First-principles data

interstitial N in the subsurface of Al-terminated RuAl(100), weakest-bound of 4 N_ads per cell (5.6 nm⁻²) taken to its lowest-energy site with depth between 2.15 and 4.3 Å, the rest remaining N_ads by BEEF-vdW on rescaled rev-vdW-DF2 geometries (remark: the same calculation in rev-vdW-DF2 missed its lab check on pure metals) => energy relative to N on the surface 1.25 eV
interstitial N in the Rh(111) subsurface, N coverage 5.3 atoms/nm² (3 per cell), most weakly bound atom at its most stable subsurface site within 2.15 Å of the surface, the rest staying adsorbed by rev-vdW-DF2 (remark: this method missed its lab check on pure metals) => energy relative to N on the surface 1.38 eV
interstitial N in the Ir(111) subsurface, N coverage 10.3 atoms/nm² (6 per cell), most weakly bound atom at its most stable subsurface site within 2.15 Å of the surface, the rest staying adsorbed by rev-vdW-DF2 (remark: this method missed its lab check on pure metals; reference state: metastable, as a structure with two adatoms bonded lies lower) => energy relative to N on the surface 0.80 eV
N absorbed interstitially just beneath the NiSi(111) surface with Ni/Si termination, axes b < a < c, the most weakly bound atom of an adsorbed layer of 10.4 N atoms/nm² (8 per cell), with the others left on the surface, most stable site 2.15 to 4.3 Å deep by RPBE on rescaled rev-vdW-DF2 geometries (remark: the same calculation in rev-vdW-DF2 missed its lab check on pure metals) => energy relative to N on the surface 1.58 eV